Computed values

| Crystal | Space group | System | Functional | Remark | Result |
|---|---|---|---|---|---|
| amorphous gallium-zinc oxide (2:1 Ga:Zn) | - | Ga atom (neighbours O at 1.82, 1.84, 1.88 and 1.89 Å; nearest metal Ga at 2.94 Å; 4.28 Å from the defect) at an O vacancy holding one H (charge 0; as H on metal; the missing O was bonded to 2 Ga and 1 Zn; nearest metals Ga at 1.8 Å, Ga at 2.0 Å, Zn at 2.4 Å, Ga at 3.6 Å and Ga at 3.6 Å) | HSE06 on r²SCAN geometries | not checked against measurements; a learned potential made the glass; it may ionize in a larger cell; this method's Ga and In couplings were 30 to 70% too small in two measured radicals; the isotropic part lacks core polarization; this form is never the stable one in HSE06 | ⁶⁹Ga isotropic hyperfine coupling constant 84.0 MHz; ⁶⁹Ga hyperfine tensor eigenvalue closest to zero 81.0 MHz; intermediate-magnitude ⁶⁹Ga A-tensor principal component 81.0 MHz; ⁶⁹Ga hyperfine principal value (largest in magnitude) 90.0 MHz |
| loss of one H atom from adsorbed C₂H₆ to the W(110) surface, leaving C₂H₅* and H* | - | - | r²SCAN+rVV10//rev-vdW-DF2 | not checked against measurements | ΔEr (each adsorbed species calculated separately) -1.10 eV |
| SiH₃Cl* → SiH₂Cl* + H* on Si-terminated RhSi(011) (MnP type, b < a < c) with 15.2 F nm⁻² preadsorbed | - | periodic surface cell of 1.58 square nanometres | rev-vdW-DF2 | this method missed its lab check on clean surfaces' barriers; the surface itself rearranges; the layer rearranges into a lower form than its reference; an adsorbed state may be short-lived; the layer has a lower arrangement that the search missed; counts from the reactant's rearranged layer; the top may be too high, as its layer is in a higher form than the reactant's; may include a further rebuilding of the surface; the layer is metastable; a lower path, on which other bonds change too, may exist; only an estimate, as no saddle converged; a reactant or product has no intact minimum | activation barrier relative to the adsorbed reactant 1.88 eV |
| reaction Ni(tmeda)Cl2* + H* → Ni(tmeda)Cl* + HCl* on Al/Ni-terminated NiAl(110) precovered with 11.0 H per nm² | - | 1.64 nm² cell, tmeda: tetramethylethylenediamine | rev-vdW-DF2 | - | Ni-Cl separation at the saddle point for the dissociating bond 3.48 Å; Cl-H bond length in the transition state (forming bond) 1.75 Å; TS imaginary mode frequency with a frozen slab (absolute value) 343 cm⁻¹; transition-state net Bader charge of the adsorbate -0.49 e; ZPE correction to the forward barrier -0.06 eV |
| clean AlAs(001) with a c(4×4)β surface reconstruction | - | reaction AsH3(g) → AsH2* + H* (dissociative adsorption) at the two atoms of one dimer (bare As and bare As), mid-block dimer, 1.28 nm² cell | transition-state theory on r²SCAN+rVV10 | this method missed its lab check on barriers | log10 of the reaction rate per free site (s⁻¹) from the gas phase at 1 Torr and 400 °C -7.0; log10 of the reaction rate per free site (s⁻¹) from the gas phase at 1 Torr and 550 °C -5.0; log10 of the reaction rate per free site (s⁻¹) from the gas phase at 1 Torr and 700 °C -3.6; log10(kf/s⁻¹) at 400 °C starting from the adsorbed pre-reaction complex 0.5; log10(kf/s⁻¹) at 550 °C starting from the adsorbed pre-reaction complex 2.7 |
| Ag(111) + 4.6 F/nm² (adsorbed on the bare surface) | - | in-plane supercell area: 0.86 nm2 | r²SCAN+rVV10 | from a provisional projection | average back-bond ICOHP to Ag before surface modification (bonds that stay intact, surface Ag that receives 1 added F) -0.62 eV; mean ICOHP of the intact Ag–Ag back bonds after modification, for surface Ag bonded to 1 added F -0.59 eV |
| reaction in water in which H₂O₂, acting with the H₃O⁺ cation, oxidizes the Ga–As bond of Ga(OH)₂(H₂O)-AsH₂ (a molecular model of GaAs) | - | +3 explicit H2O, [preassociated etchant] = 1 M, stepwise oxidation | ωB97M-V/SMD//B3LYP-D4 | this method missed its lab check; probably too high, as this functional overestimates saddles with a long O-O bond; includes the metal's uptake of water; the metal may hold too few waters | Gibbs energy of the second transition state relative to the separated reactants (Ga-O forms, As-O forms, Ga-As breaks, O-O breaks and 2 H transfers, 25 °C) 70.7 kJ/mol |
| OH-terminated amorphous InGaZnO₄ (6.9 OH nm⁻²) | - | band of the Hf-Cl stretch of Cl bonded to Hf (mixed with the motion of the slab's own bonds; one mode per cell) at the reacting site before the step O-HfCl3* + H2O → O-HfCl2(OH)* + HCl (earlier: HfCl4 binds at O-H and loses Cl as HCl), slab model with a cell area of 1.2 nm² | DFT-PBEsol | not checked against measurements; one small patch, and a learned potential made the glass; other bonds also changed, which the equation doesn't show; less sure, as it couples to atoms that were held | IR intensity per cell with the field normal to the surface 0.0 km/mol |
| cubic CoSi₂ | Fm3̄m, cubic | H bound to the Co vacancy, H adjacent to 2 Si | DFT (r2SCAN) | not checked against measurements | binding energy Eb between the vacancy and the H interstitial (zero-point vibrations omitted, positive if binding is favourable) 0.40 eV; interstitial H–vacancy binding energy including zero-point energy (positive = attractive) 0.45 eV |
| amorphous 10:1:1 indium-gallium-zinc oxide | - | O atom (bonded to 4 In at 2.17 to 2.40 Å), pristine structure from quench run 7 | r²SCAN with semicore states | such values missed their lab check; a learned potential made the glass | oxygen-17 quadrupolar coupling C_Q 1.59 MHz |
| fluorinated MgO(111), 13.1/nm² bridging F, 2.2/nm² adsorbed HF | - | removal of one surface atom as MgF2(g), in-plane supercell area: 0.92 nm2 | RPBE//r²SCAN+rVV10 | not checked against measurements; an upper bound | lowest-energy removal cost among the sites examined, any ligands taken off the surface 3.69 eV |
| cubic Y₂O₃ | Ia3̄, cubic | Ni interstitial defect | hybrid DFT (HSE06) | a lower state may be missing; less sure for a partly filled d or f shell; a charge may not be stable; the carriers may be the host's own; the host's gap may be too narrow; this method missed its lab check | (3+/2+) defect level above the top of the valence band 0.28 eV; (3+/2+) defect level below the bottom of the conduction band 5.37 eV; (−/2−) defect level above the top of the valence band 5.57 eV; (−/2−) defect level below the bottom of the conduction band 0.08 eV |
| the gas-phase protolysis SiCl2(OCH3)2 + CH3OH → SiCl(OCH3)3 + HCl | - | - | ωB97X-D3(BJ) | - | reacting Si-Cl bond length in reactant 1 2.04 Å; Mayer bond order of the first reactant's reacting silicon–chlorine bond 1.17; net charge on the Si atom in reactant 1 by Hirshfeld partitioning 0.46 e; reacting H-O bond distance in reactant 2 0.96 Å; Mayer bond order in reactant 2 of the H–O bond involved in the reaction 0.98 |
| cubic Pt | Fm3̄m, cubic | single B-step kink (close-packed step, triangular microfacet) on (111), unreconstructed, from vicinal (17 19 9), kink spacing 12.5 Å, terrace width 8.0 Å, averaged over Pt atoms with coordination number 11 (cutoff 3.32 Å) | DFT-PBEsol | - | mean signed deviation of bond lengths from their bulk values 0.4 % |
| wurtzite AlN | P6₃mc, hexagonal | substitutional Ni impurity at the Al site, charge -1, spin 1, about Cs symmetry, nucleus: N with 3 Al at 1.83 to 1.86 Å and 1 Ni at 2.01 Å, 2.01 Å from the atom with the most spin, mean of 2 alike | r²SCAN on HSE06 geometries | in a test radical the isotropic part was over 25% off the all-electron value | isotropic ¹⁴N hfcc 6.58 MHz; dipolar hyperfine coupling T of ¹⁴N (A∥ = A_iso + 2T) 2.03 MHz |
| a-GeSe₂ | - | one CO2 molecule, lowest-energy interstitial site of one cell, centre 2.96 Å from the nearest pristine host atom, shortest contact with the host O···Se 3.05 Å, static configuration | r²SCAN+rVV10 | a learned potential made the glass | net molecular charge (Bader) -0.08 e; longest intramolecular bond length 1.170 Å; Δr_max of the host atoms 0.24 Å; ΔE_strain of the amorphous host 0.06 eV |
| hexagonal Co | P6₃/mmc, hexagonal | biaxial tension, εxx = εyy, σzz = 0, z ⊥ (0001) | DFT (r2SCAN) | - | average in-plane true stress at 9% biaxial strain 21.2 GPa; average in-plane true stress at 9.5% biaxial strain 21.5 GPa; average in-plane true stress at 10% biaxial strain 21.7 GPa; average in-plane true stress at 10.6% biaxial strain 21.8 GPa; average in-plane true stress at 11.1% biaxial strain 21.9 GPa; average in-plane true stress at 12% biaxial strain 21.8 GPa |
| vacancy-compensated 12.5 cation% Y-doped HfO₂ in the polar Pca21 structure (3.12% of O sites vacant, dopants grouped on neighbouring cation sites) | - | zero stress, Hf₂₈Y₄O₆₂ supercell, homogeneous switching via Pbcm with O atoms crossing the cation planes | r²SCAN+rVV10 | - | mean anion displacement relative to the cations 0.777 Å; anion effective charge Z_eff averaged over its displacement -2.00 e |
| Ge(100)-(2×1) with one Cl on each dimer atom and adsorbed NO | - | molecular adsorption, coverage 0.78 nm⁻² | HSE06-D3//r²SCAN+rVV10 | not checked against measurements; at best metastable, as a reacted form is lower in r2SCAN+rVV10 | Ead (negative values indicate attraction to the surface) 0.00 eV |
| cleavage of CH₃CO* into CH₃C* and O* on Al/Cu-terminated η2-CuAl(001) (setting with b shortest and a longest) | - | - | r²SCAN+rVV10//rev-vdW-DF2 | not checked against measurements | ΔEr (each adsorbed species calculated separately) -0.36 eV |
| wurtzite GaN | - | defect pair of a substitutional Mg impurity at the Ga site and a substitutional P impurity at the N site, charge 0, spin 1/2, about C3v symmetry, nucleus: N with 3 Ga at 1.91 to 1.93 Å and 1 Mg at 1.99 Å, 3.28 Å from the atom with the most spin, mean of 3 alike | hybrid DFT (HSE06) | - | atomic p spin population ρp (PAW sphere) 0.044 electrons |
| the aqueous cleavage of the Sn-O bond of Sn(OH)F2-OSn(OH)3 (a cluster model of SnO2) by water | - | 3 further explicit waters, in pure water, hydrolysis | PBE0-D3(BJ)/SMD//B3LYP-D4 | this method missed its lab check; includes the metal's uptake of water; the metal may hold too few waters; forms with a further bridge, which can be much lower, were left out | ΔG of the reactant complex vs. separated reactants (25 °C) -125.3 kJ mol⁻¹; G(TS) − ΣG(isolated reactants) for Sn–O bond cleavage at 25 °C -77.0 kJ mol⁻¹; Gibbs free energy of the product complex relative to the separated reactants at 25 °C -102.0 kJ mol⁻¹ |
| bixbyite In₂O₃ | - | substitutional Au impurity at the In site, In site with S₆ symmetry, neutral charge state, defect concentration 1 × 10²⁰ cm⁻³ | PBEsol (partly with r²SCAN force constants) + T-matrix and Boltzmann transport | the same calculation in r2SCAN missed its lab check | lattice thermal conductivity at room temperature with a boundary scattering length of 20 nm 3.33 W/(m K); lattice thermal conductivity at room temperature with a boundary scattering length of 100 nm 5.40 W/(m K); lattice thermal conductivity at room temperature with a boundary scattering length of 1000 nm 8.94 W/(m K) |
| initially bare Nb(110), after adsorbing 3.3 I per nm² | - | reaction I(g) → I(surface), 0.92 nm² cell | rev-vdW-DF2//r²SCAN+rVV10 | r2SCAN+rVV10 missed its lab check | average reaction energy from zero to this coverage -4.04 eV |
| product complex formed when Nb(N(CH₃)₂)5 is protonolyzed by HCOOH in the gas phase to Nb(N(CH₃)₂)4(HCOO) and HN(CH₃)₂ | - | total electron spin 0 | ωB97X-D3(BJ) | - | r_Nb–N (bond cleaved in the reaction) 2.47 Å; Mayer bond order of the Nb–N bond broken in the reaction 0.32; r_H–O (bond cleaved in the reaction) 1.89 Å; Mayer bond order of the H–O bond broken in the reaction 0.11; Nb-O bond distance (bond that forms during the reaction) 2.12 Å; Nb-O Mayer bond order (bond formed by the reaction) 0.52 |
| HCOOH* → HCOO* + H* on Ru(0001) with 1.3 2,4-dimethylpentadienyl ligands per nm² preadsorbed | - | 1.59 nm² cell, dmpd: 2,4-dimethylpentadienyl | r²SCAN+rVV10//rev-vdW-DF2 | the same calculation in rev-vdW-DF2 missed its lab check on clean surfaces' barriers | activation barrier relative to the adsorbed reactant 0.13 eV; reverse barrier referenced to the products adsorbed separately 1.52 eV |
| 4H-SiC(000-1), with one H on each top C atom | - | etch step (*Si)CH3 + *Si-H → *Si-*Si + CH4(g) (CH4 leaving, with a neighbour's H; once the site has reacted with 2 H2), 0.98 nm² cell | RPBE//r²SCAN+rVV10 | r2SCAN+rVV10 missed its lab check on desorption; may include the relief of strain in an etched pit; on the hexagonally stacked one of this polytype's two terraces; other bonds change too | ΔE for the reaction giving separated products -1.65 eV; E_des of the gaseous product -0.08 eV |
| gas-phase oxidative-addition reaction [Ir(acac)(CO)₂] + PH₃ → [IrH(acac)(PH₂)(CO)₂] | - | acac: acetylacetonate | r²SCAN-D4//ωB97X-D3(BJ) | the same calculation in ωB97M-V missed its lab check on transition metals' reaction enthalpies | ΔH_rxn at 298 K -22.0 kJ mol⁻¹ |
| adsorbed IrO₃ on Ir(100) | - | - | optB88-vdW//rev-vdW-DF2 | the same calculation in rev-vdW-DF2 missed its lab check on binding energies; some starts fell apart, so it may be short-lived | ΔG of adsorption at 200 °C and a pressure of 10 Pa, harmonic adsorbate model -2.43 eV; ΔG of adsorption at 300 °C and a pressure of 10 Pa, harmonic adsorbate model -2.13 eV; ΔG of adsorption at 400 °C and a pressure of 10 Pa, harmonic adsorbate model -1.84 eV |
| the gas-phase oxidative addition RhCl3 + H2S → RhH(SH)Cl3 | - | - | transition-state theory with Eckart tunneling on PW6B95-D3(BJ)//ωB97X-D3(BJ) | the same calculation in ωB97M-V missed its lab check on rates; a ground state's spin is unsure; needs a change of spin, so may be far slower; another path, which needs no crossing of spins, may set the rate; may be far slower at low pressure | triplet-channel log₁₀[k∞(100 °C)/(cm³ molecule⁻¹ s⁻¹)] -14.0; triplet-channel log₁₀[k∞(200 °C)/(cm³ molecule⁻¹ s⁻¹)] -13.8; triplet-channel log₁₀[k∞(300 °C)/(cm³ molecule⁻¹ s⁻¹)] -13.6; triplet-channel log₁₀[k∞(400 °C)/(cm³ molecule⁻¹ s⁻¹)] -13.4 |
| oxygen vacancy in amorphous In–Ga–Zn–O (In:Ga:Zn = 4:1:1) | - | site-averaged value | DD-PBE0 | a learned potential made the glass; not checked against measurements; some of its traps are shallow in r2SCAN, and may ionise in a larger cell; leaves out sites that trap nothing; at some sites another trap is over 1 eV lower | (2+/0) defect level below the bottom of the conduction band -0.10 eV |
| cation-codoped polar orthorhombic HfO₂ containing Al (3.12% of cation sites) and V (3.12% of cation sites) | - | stress-free, single Hf₃₀AlVO₆₄ special quasirandom structure, collective polarization reversal through the nonpolar tetragonal intermediate | DFT (LDA) | the same calculation in r2SCAN+rVV10 missed its lab check; the tetragonal structure is distorted; real films switch at far lower fields | Ec (intrinsic, max. path slope, forward) 13.8 MV/cm; ideal coercive field from the steepest point of the switching energy profile, backward 14.2 MV/cm |